DFT results

According to DFT-PBE, Al2InGaO6 (P-6m2) has a me* of 0.25 m_0.
At the SCAN level, MgAl2S2Se2 (R-3m) (biaxially strained by -2.4% in the (0001) plane, cell otherwise fixed) shows a me* of 0.42 m_0.
According to DFT-PBE, beta-Si3N4 (P = 3 GPa) has a me* of 0.50 m_0. When Si3N4 (amorphous) is measured, the electron mass is 0.5 m_e (film, approximate value).
According to rev-vdW-DF2, Sc2InGaO6 (P-3m1) ((0001) biaxial strain, ε = -0.8%) has a me* of 0.30 m_0.
According to DFT-PBE, GeSi3O8 (C2/m) has a me* of 0.43 m_0.
At the DFT-PBE level, La3Sc2InN6 (P3m1) shows a me* of 0.57 m_0.
At the revPBE level, Zn2Ga2O5 (P63/mmc) (at the lattice parameters of Zn2In2O5) shows a me* of 0.12 m_0.
According to DFT-PBEsol, In2GaAlN4 (P3m1) ((0001) biaxial strain, ε = +0.8%) has a me* of 0.09 m_0.